Calculated properties

Compound; Space group; Functional; Theoretical E_g [eV]
strontium palladium selenide Sr2PdSe; R-3m; r²SCAN; 0.90